Computed values

Task: estimate the GGA-PBEsol result for CdHg₂ (#191).
Answer: ρλ along the c-axis 8.321 10⁻¹⁶ Ω m²

Task: estimate the GGA-PBE result for hcp Mg.
Answer: ρλ along the c-axis 8.824 10⁻¹⁶ Ω m²

Task: estimate the GGA-PBE result for NiAl (#166).
Answer: ρλ along the c-axis 8.860 10⁻¹⁶ Ω m²

Q: What does GGA-PBE give for CaRh₂P₂ (#139)?
A: The ρλ along the c-axis is 13.99 10⁻¹⁶ Ω m².

Task: estimate the GGA-PBEsol result for Zr3CN (R3m).
Answer: ρλ along the c-axis 21.19 10⁻¹⁶ Ω m²

Task: estimate the GGA-PBE result for ZrRuNiSi₂ (#119).
Answer: ρλ along the c-axis 8.937 10⁻¹⁶ Ω m²

Q: What does GGA-PBEsol give for VW₂CN₂ (#156)?
A: The ρλ along the c-axis is 12.71 10⁻¹⁶ Ω m².

Q: What does GGA-PBEsol give for HfCo₂Si₂ (#139)?
A: The ρλ along the c-axis is 8.159 10⁻¹⁶ Ω m².

Q: What does GGA-PBEsol give for TiAg (#129) (same cell size and shape as TiCd)?
A: The ρλ along the c-axis is 14.60 10⁻¹⁶ Ω m².

Task: estimate the GGA-PBE result for W₄Ag (#139).
Answer: ρλ along the c-axis 10.42 10⁻¹⁶ Ω m²

Q: What does GGA-PBEsol give for AlB2-type HfB₂ (#191) (pressure: 8 GPa)?
A: The ρλ along the c-axis is 22.86 10⁻¹⁶ Ω m².

Q: What does GGA-PBEsol give for RuSe₂ (#136)?
A: The ρλ along the c-axis is 32.28 10⁻¹⁶ Ω m².

Task: estimate the GGA-PBE result for WSi₂C₃ (#156).
Answer: ρλ along the c-axis 53.65 10⁻¹⁶ Ω m²

Q: What does GGA-PBE give for RuNiGeSi (P4mm)?
A: The ρλ along the c-axis is 16.88 10⁻¹⁶ Ω m².

Q: What does GGA-PBE give for Zr2VCN2 (P3m1)?
A: The ρλ along the c-axis is 17.74 10⁻¹⁶ Ω m².

Q: What does GGA-PBEsol give for NiCu (P-6m2) (on the lattice of NiPt)?
A: The ρλ along the c-axis is 14.06 10⁻¹⁶ Ω m².

Q: What does GGA-PBE give for Ta₂TiC₃ (#164)?
A: The ρλ along the c-axis is 8.688 10⁻¹⁶ Ω m².

Q: What does GGA-PBEsol give for TaNbMoP₃ (#174)?
A: The ρλ along the c-axis is 14.80 10⁻¹⁶ Ω m².

Q: What does GGA-PBEsol give for LaCu₂Ge₂ (#139)?
A: The ρλ along the c-axis is 12.58 10⁻¹⁶ Ω m².

Q: What does GGA-PBE give for TaN (#189)?
A: The ρλ along the c-axis is 37.56 10⁻¹⁶ Ω m².

Task: estimate the GGA-PBEsol result for RuS₂ (#136).
Answer: ρλ along the c-axis 30.43 10⁻¹⁶ Ω m²

Q: What does GGA-PBE give for Pt₂Al₃ (#164)?
A: The ρλ along the c-axis is 27.70 10⁻¹⁶ Ω m².

Q: What does GGA-PBE give for Li₃Al₂ (#166) (same cell size and shape as Li₃In₂)?
A: The ρλ along the c-axis is 21.39 10⁻¹⁶ Ω m².

Task: estimate the GGA-PBEsol result for YAl2Ge2 (P-3m1).
Answer: ρλ along the c-axis 87.94 10⁻¹⁶ Ω m²

Q: What does GGA-PBEsol give for hcp Cd (P63/mmc)?
A: The ρλ along the c-axis is 10.63 10⁻¹⁶ Ω m².

Task: estimate the GGA-PBE result for LaNi₂Ge₂ (#139) (same cell size and shape as LaNi₂P₂).
Answer: ρλ along the c-axis 8.758 10⁻¹⁶ Ω m²

Q: What does GGA-PBEsol give for WMoGe₂Si₂ (#123)?
A: The ρλ along the c-axis is 36.57 10⁻¹⁶ Ω m², the arithmetic mean of the Voigt and Reuss shear moduli is 170.5 GPa, the Young's modulus (Voigt–Reuss–Hill average) is 400.8 GPa, the elastic stiffness c11 is 387.3 GPa, the elastic stiffness c12 is 121.8 GPa and the elastic stiffness c13 is 96.39 GPa.

Q: What does GGA-PBEsol give for CaPd2Ge2 (I4/mmm)?
A: The ρλ along the c-axis is 11.63 10⁻¹⁶ Ω m².

Task: estimate the GGA-PBEsol result for RhPtAl₂ (#123).
Answer: ρλ along the c-axis 24.03 10⁻¹⁶ Ω m²

Q: What does GGA-PBE give for TiAl3-type NbGa₃ (remark: doubtful)?
A: The ρλ along the c-axis is 35.92 10⁻¹⁶ Ω m².

Task: estimate the GGA-PBE result for NiAl4 (R-3m).
Answer: ρλ along the c-axis 7.537 10⁻¹⁶ Ω m²

Task: estimate the PBE+D3(BJ) result for TaTe₂ (#194).
Answer: ρλ along the c-axis 42.81 10⁻¹⁶ Ω m²